Calculated properties

Task: estimate the PBEsol result for gallium replacing silicon in 3C-CSi (charge -1).
Answer: distance from Ga to C (the 4 nearest C) 1.99 Å and stretching force constant between Ga and C (the 4 nearest C) 8.2 eV/Å²